{"formula": "Ti2RuAl3", "sg": "P63/mmc", "xc": "r2SCAN", "mean atomic volume [Å3/atom]": 15.4}
{"formula": "GdPuMn2As2O2", "sg": "P4mm", "xc": "r2SCAN", "shortest Gd–O bond length [angstrom]": 2.28, "shortest Pu–O bond length [angstrom]": 2.34, "shortest Mn–As bond length [angstrom]": 2.52}